crystal; symmetry; functional; net magnetization [μB per atom]
CaNi4Mn3O12; Im-3, No. 204; r²SCAN; 0.75